Ru(0001), with a quarter layer of O in hcp hollows (2×2), surface Ru atom (bonded to 9 Ru, and to F of the adsorbate; 1.2 Å below the adsorbate-free surface's top heavy atom) beside intact adsorbed CH2F2, coverage 0.99 per nm²; r²SCAN on r²SCAN+rVV10 geometries; net Bader charge of the ruthenium atom in the ground state: 0.10 e; Bader charge on Ru in the core-hole state, including the charge of the hole: -0.18 e